Simulation summary

WMoS2Se2, sheet, +0.8% biaxial strain in its plane | HSE | electron affinity χ 3.73 eV
cesium antimonide in No. 225, at 2 GPa | MACE-MPA-0+D3(BJ) (machine-learned potential) | atomic volume 40.3 Å3/atom